DFT results

The Si–Si complex (Si_Al–Si_Al) in wurtzite aluminium nitride (lowest-energy configuration for each charge state) was studied in DD-r²SCAN (remark: not checked against measurements), where its minimum principal component of the elastic dipole tensor for q = 0 (positive = expansive) equals -5.0 eV, its second-largest principal component of the elastic dipole tensor for charge state 0 (positive if the defect expands the lattice) equals -0.7 eV and its highest principal component of the elastic dipole tensor, P_max (charge state 0, positive for expansion of the host) equals 7.9 eV.
Within DD-r²SCAN, the vacancy–Al complex (V_O–Al_Hf) in m-hafnium dioxide (lowest-energy configuration for each charge state) (remark: the supercell may bias an open shell's anisotropy; not checked against measurements) is found to have a minimum principal component of the elastic dipole tensor for q = 0 (positive = expansive) of -11.6 eV, a second-largest principal component of the elastic dipole tensor for charge state 0 (positive if the defect expands the lattice) of -5.7 eV and a highest principal component of the elastic dipole tensor, P_max (charge state 0, positive for expansion of the host) of 0.3 eV.
A substitutional Cr impurity at the Si site in 3C-carborundum in F-43m (lowest-energy configuration for each charge state) was studied in DD-r²SCAN (remark: not checked against measurements), where its minimum principal component of the elastic dipole tensor, charge state +1, Fermi level at the valence band maximum (positive for expansion) equals 1.0 eV, its elastic dipole tensor, middle principal component, q = +1, EF at VBM, positive if the defect expands the lattice equals 1.0 eV and its highest principal component of the elastic dipole tensor, P_max (charge state +1, Fermi level at the valence band maximum, positive for expansion of the host) equals 2.6 eV.
Within RPBE, a substitutional Rh dopant in hcp cobalt metal (remark: this method missed its lab check) is found to have a minimum principal component of the elastic dipole tensor (positive = expansive) of 5.0 eV, an intermediate principal elastic dipole component (sign convention: positive = expansive) of 5.7 eV and an elastic dipole tensor, max. principal value (> 0 for expansion) of 5.7 eV.
Interstitial N in C54 TiSi2 in Fddd (in the lowest form on its migration path) was studied in GGA-PBEsol (remark: a rival form or path lies close; not checked against measurements), where its minimum principal component of the elastic dipole tensor (positive = expansive) equals -0.3 eV, its intermediate principal elastic dipole component (sign convention: positive = expansive) equals 8.0 eV and its elastic dipole tensor, max. principal value (> 0 for expansion) equals 18.1 eV.
A Mg-vacancy complex (V_Ru–Mg_Ru) in hcp elemental ruthenium in P63/mmc (at the energy minimum of the migration path) was studied in RPBE (remark: a rival form or path lies close; the same calculation in PBEsol missed its lab check), where its minimum principal component of the elastic dipole tensor (positive = expansive) equals -3.4 eV, its intermediate principal elastic dipole component (sign convention: positive = expansive) equals -2.4 eV and its elastic dipole tensor, max. principal value (> 0 for expansion) equals 1.6 eV.
A substitutional Re impurity at the Si site in alpha-quartz silicon(IV) oxide in P3221 (lowest-energy configuration for each charge state) was studied in HSE (remark: the supercell may bias an open shell's anisotropy; not checked against measurements), where its minimum principal component of the elastic dipole tensor, charge state +2, Fermi level at the valence band maximum (positive for expansion) equals -2.4 eV, its elastic dipole tensor, middle principal component, q = +2, EF at VBM, positive if the defect expands the lattice equals -0.8 eV and its highest principal component of the elastic dipole tensor, P_max (charge state +2, Fermi level at the valence band maximum, positive for expansion of the host) equals 4.1 eV.
Within DD-r²SCAN, a substitutional Si impurity at the In site in CuAu-type In0.5Ga0.5As (chemically ordered alloy, most stable configuration at every charge state) (remark: not checked against measurements) is found to have a minimum principal component of the elastic dipole tensor, charge state +1, Fermi level at the valence band maximum (positive for expansion) of -8.3 eV, an elastic dipole tensor, middle principal component, q = +1, EF at VBM, positive if the defect expands the lattice of -4.1 eV and a highest principal component of the elastic dipole tensor, P_max (charge state +1, Fermi level at the valence band maximum, positive for expansion of the host) of -4.1 eV.
Within GGA-PBEsol, C on O's site next to a vacancy of O in monoclinic ZrO2 in P21/c (in the lowest form on its migration path) (remark: not checked against measurements) is found to have a minimum principal component of the elastic dipole tensor for q = 0 (positive = expansive) of 2.8 eV, a second-largest principal component of the elastic dipole tensor for charge state 0 (positive if the defect expands the lattice) of 5.3 eV and a highest principal component of the elastic dipole tensor, P_max (charge state 0, positive for expansion of the host) of 8.1 eV.
Within DD-r²SCAN, the O–Si complex (O_i–Si_Ga) in InGaZnO4 (indium gallium zinc oxide) in P2/m (ordered cation sublattice, most stable configuration taken separately for each charge state) (remark: not checked against measurements) is found to have a minimum principal component of the elastic dipole tensor, charge state -1, Fermi level at the valence band maximum (positive for expansion) of -4.0 eV, an elastic dipole tensor, middle principal component, q = -1, EF at VBM, positive if the defect expands the lattice of 5.4 eV and a highest principal component of the elastic dipole tensor, P_max (charge state -1, Fermi level at the valence band maximum, positive for expansion of the host) of 11.0 eV.
N on O's site next to a vacancy of O in rutile GeO2 in P42/mnm (in its lowest form at each charge) was studied in DD-r²SCAN (remark: not checked against measurements), where its minimum principal component of the elastic dipole tensor, charge state -1, Fermi level at the valence band maximum (positive for expansion) equals -2.6 eV, its elastic dipole tensor, middle principal component, q = -1, EF at VBM, positive if the defect expands the lattice equals 6.3 eV and its highest principal component of the elastic dipole tensor, P_max (charge state -1, Fermi level at the valence band maximum, positive for expansion of the host) equals 10.5 eV.
Within HSE, interstitial H in alpha-Al2O3 in R-3c (in the lowest form on its migration path) (remark: not checked against measurements) is found to have a minimum principal component of the elastic dipole tensor, charge state -1, Fermi level at the valence band maximum (positive for expansion) of -6.3 eV, an elastic dipole tensor, middle principal component, q = -1, EF at VBM, positive if the defect expands the lattice of 16.5 eV and a highest principal component of the elastic dipole tensor, P_max (charge state -1, Fermi level at the valence band maximum, positive for expansion of the host) of 16.5 eV.
Within HSE, the vacancy–Ga complex (V_O–Ga_Hf) in ordered Hf0.5Zr0.5O2 in Pc (chemically ordered alloy, most stable configuration at every charge state) (remark: the supercell may bias an open shell's anisotropy; not checked against measurements) is found to have a minimum principal component of the elastic dipole tensor, charge state +2, Fermi level at the valence band maximum (positive for expansion) of -8.7 eV, an elastic dipole tensor, middle principal component, q = +2, EF at VBM, positive if the defect expands the lattice of -2.0 eV and a highest principal component of the elastic dipole tensor, P_max (charge state +2, Fermi level at the valence band maximum, positive for expansion of the host) of 0.0 eV.
A sulfur divacancy (V_S–V_S) in zinc-blende ZnS in F-43m (lowest-energy configuration for each charge state) was studied in HSEsol (remark: not checked against measurements), where its minimum principal component of the elastic dipole tensor, charge state +2, Fermi level at the valence band maximum (positive for expansion) equals -2.2 eV, its elastic dipole tensor, middle principal component, q = +2, EF at VBM, positive if the defect expands the lattice equals 3.1 eV and its highest principal component of the elastic dipole tensor, P_max (charge state +2, Fermi level at the valence band maximum, positive for expansion of the host) equals 5.2 eV.
Within r²SCAN, a substitutional Cl impurity at the O site in cubic yttrium(III) oxide (lowest-energy configuration for each charge state) (remark: not checked against measurements) is found to have a minimum principal component of the elastic dipole tensor, charge state +1, Fermi level at the valence band maximum (positive for expansion) of 5.1 eV, an elastic dipole tensor, middle principal component, q = +1, EF at VBM, positive if the defect expands the lattice of 10.0 eV and a highest principal component of the elastic dipole tensor, P_max (charge state +1, Fermi level at the valence band maximum, positive for expansion of the host) of 17.9 eV.
Within DD-r²SCAN, a substitutional Ti impurity at the Zn site in wurtzite zinc monoxide in P63mc (lowest-energy configuration for each charge state) (remark: not checked against measurements) is found to have a minimum principal component of the elastic dipole tensor, charge state +2, Fermi level at the valence band maximum (positive for expansion) of 5.4 eV, an elastic dipole tensor, middle principal component, q = +2, EF at VBM, positive if the defect expands the lattice of 8.5 eV and a highest principal component of the elastic dipole tensor, P_max (charge state +2, Fermi level at the valence band maximum, positive for expansion of the host) of 8.5 eV.
A substitutional Ge impurity at the Hf site in zircon-type hafnium(IV) silicate (lowest-energy configuration for each charge state) was studied in r²SCAN (remark: not checked against measurements), where its minimum principal component of the elastic dipole tensor for q = 0 (positive = expansive) equals -17.0 eV, its second-largest principal component of the elastic dipole tensor for charge state 0 (positive if the defect expands the lattice) equals -13.7 eV and its highest principal component of the elastic dipole tensor, P_max (charge state 0, positive for expansion of the host) equals -0.6 eV.
The N–Sn complex (N_i–Sn_Si) in diamond cubic elemental silicon in Fd-3m (lowest-energy configuration for each charge state) was studied in DD-r²SCAN, where its minimum principal component of the elastic dipole tensor, charge state -1, Fermi level at the valence band maximum (positive for expansion) equals -3.4 eV, its elastic dipole tensor, middle principal component, q = -1, EF at VBM, positive if the defect expands the lattice equals 8.7 eV and its highest principal component of the elastic dipole tensor, P_max (charge state -1, Fermi level at the valence band maximum, positive for expansion of the host) equals 19.8 eV.
A substitutional Mn impurity at the Ga site in wurtzite gallium mononitride in P63mc (lowest-energy configuration for each charge state) was studied in r²SCAN (remark: not checked against measurements), where its minimum principal component of the elastic dipole tensor for q = 0 (positive = expansive) equals -2.7 eV, its second-largest principal component of the elastic dipole tensor for charge state 0 (positive if the defect expands the lattice) equals 2.9 eV and its highest principal component of the elastic dipole tensor, P_max (charge state 0, positive for expansion of the host) equals 4.4 eV.
Within r²SCAN, interstitial B in β-Si3N4 in P63/m (in the lowest form on its migration path) (remark: not checked against measurements) is found to have a minimum principal component of the elastic dipole tensor, charge state +1, Fermi level at the valence band maximum (positive for expansion) of 3.5 eV, an elastic dipole tensor, middle principal component, q = +1, EF at VBM, positive if the defect expands the lattice of 6.2 eV and a highest principal component of the elastic dipole tensor, P_max (charge state +1, Fermi level at the valence band maximum, positive for expansion of the host) of 21.4 eV.
Within DD-r²SCAN, interstitial H in wurtzite beryllium monoxide (lowest-energy configuration for each charge state) (remark: not checked against measurements) is found to have a minimum principal component of the elastic dipole tensor, charge state +1, Fermi level at the valence band maximum (positive for expansion) of 3.4 eV, an elastic dipole tensor, middle principal component, q = +1, EF at VBM, positive if the defect expands the lattice of 3.4 eV and a highest principal component of the elastic dipole tensor, P_max (charge state +1, Fermi level at the valence band maximum, positive for expansion of the host) of 13.1 eV.
An As-vacancy complex (V_C–As_C) in cubic diamond (carbon) (lowest-energy configuration for each charge state) was studied in r²SCAN, where its minimum principal component of the elastic dipole tensor, charge state +1, Fermi level at the valence band maximum (positive for expansion) equals -14.7 eV, its elastic dipole tensor, middle principal component, q = +1, EF at VBM, positive if the defect expands the lattice equals 30.3 eV and its highest principal component of the elastic dipole tensor, P_max (charge state +1, Fermi level at the valence band maximum, positive for expansion of the host) equals 30.3 eV.
Within GGA-PBEsol, a substitutional vanadium impurity at the Co site in B20 cobalt monosilicide (remark: not checked against measurements) is found to have a minimum principal component of the elastic dipole tensor (positive = expansive) of 8.5 eV, an intermediate principal elastic dipole component (sign convention: positive = expansive) of 8.5 eV and an elastic dipole tensor, max. principal value (> 0 for expansion) of 10.9 eV.
Within DD-r²SCAN, a substitutional O impurity at the P site in 3C-gallium monophosphide (lowest-energy configuration for each charge state) (remark: not checked against measurements) is found to have a minimum principal component of the elastic dipole tensor, charge state +1, Fermi level at the valence band maximum (positive for expansion) of -9.0 eV, an elastic dipole tensor, middle principal component, q = +1, EF at VBM, positive if the defect expands the lattice of -9.0 eV and a highest principal component of the elastic dipole tensor, P_max (charge state +1, Fermi level at the valence band maximum, positive for expansion of the host) of 0.6 eV.
Interstitial F in zinc-blende Si0.5Ge0.5 (ordered alloy, lowest-energy configuration along the migration path) was studied in HSE (remark: not checked against measurements), where its minimum principal component of the elastic dipole tensor, charge state -1, Fermi level at the valence band maximum (positive for expansion) equals 1.4 eV, its elastic dipole tensor, middle principal component, q = -1, EF at VBM, positive if the defect expands the lattice equals 4.1 eV and its highest principal component of the elastic dipole tensor, P_max (charge state -1, Fermi level at the valence band maximum, positive for expansion of the host) equals 4.1 eV.
Within DD-r²SCAN, a N vacancy in sinoite (disilicon dinitride oxide) (lowest-energy configuration for each charge state) (remark: not checked against measurements) is found to have a minimum principal component of the elastic dipole tensor, charge state +1, Fermi level at the valence band maximum (positive for expansion) of -12.0 eV, an elastic dipole tensor, middle principal component, q = +1, EF at VBM, positive if the defect expands the lattice of -7.5 eV and a highest principal component of the elastic dipole tensor, P_max (charge state +1, Fermi level at the valence band maximum, positive for expansion of the host) of -3.1 eV.
Within HSE, a Si vacancy in zircon-type ZrSiO4 (lowest-energy configuration for each charge state) (remark: a doubtful state; the supercell may bias an open shell's anisotropy; not checked against measurements) is found to have a minimum principal component of the elastic dipole tensor, charge state -1, Fermi level at the valence band maximum (positive for expansion) of -2.0 eV, an elastic dipole tensor, middle principal component, q = -1, EF at VBM, positive if the defect expands the lattice of 7.7 eV and a highest principal component of the elastic dipole tensor, P_max (charge state -1, Fermi level at the valence band maximum, positive for expansion of the host) of 13.6 eV.
Within r²SCAN, interstitial H in rock-salt tantalum(IV) carbide (at the energy minimum of the migration path) (remark: not checked against measurements) is found to have a minimum principal component of the elastic dipole tensor (positive = expansive) of 4.1 eV, an intermediate principal elastic dipole component (sign convention: positive = expansive) of 8.3 eV and an elastic dipole tensor, max. principal value (> 0 for expansion) of 8.3 eV.
A substitutional Y impurity at the La site in hexagonal lanthanum(III) oxide in P-3m1 (lowest-energy configuration for each charge state) was studied in HSEsol (remark: the supercell may bias an open shell's anisotropy; not checked against measurements), where its minimum principal component of the elastic dipole tensor, charge state +1, Fermi level at the valence band maximum (positive for expansion) equals -6.4 eV, its elastic dipole tensor, middle principal component, q = +1, EF at VBM, positive if the defect expands the lattice equals -0.6 eV and its highest principal component of the elastic dipole tensor, P_max (charge state +1, Fermi level at the valence band maximum, positive for expansion of the host) equals -0.4 eV.
Within RPBE, the vacancy–N complex (V_C–N_C) in rock-salt titanium(IV) carbide in Fm-3m (at the energy minimum of the migration path) (remark: a rival form or path lies close; not checked against measurements) is found to have a minimum principal component of the elastic dipole tensor (positive = expansive) of -0.8 eV, an intermediate principal elastic dipole component (sign convention: positive = expansive) of -0.4 eV and an elastic dipole tensor, max. principal value (> 0 for expansion) of -0.4 eV.
The vacancy–Cu complex (V_As–Cu_Ga) in zinc-blende gallium monoarsenide in F-43m (lowest-energy configuration for each charge state) was studied in r²SCAN, where its minimum principal component of the elastic dipole tensor, charge state -1, Fermi level at the valence band maximum (positive for expansion) equals -12.6 eV, its elastic dipole tensor, middle principal component, q = -1, EF at VBM, positive if the defect expands the lattice equals -5.8 eV and its highest principal component of the elastic dipole tensor, P_max (charge state -1, Fermi level at the valence band maximum, positive for expansion of the host) equals -2.6 eV.
Within HSE, S on O's site in beta-Ga2O3 in C2/m (in its lowest form at each charge) (remark: not checked against measurements) is found to have a minimum principal component of the elastic dipole tensor for q = 0 (positive = expansive) of 9.6 eV, a second-largest principal component of the elastic dipole tensor for charge state 0 (positive if the defect expands the lattice) of 12.2 eV and a highest principal component of the elastic dipole tensor, P_max (charge state 0, positive for expansion of the host) of 17.4 eV.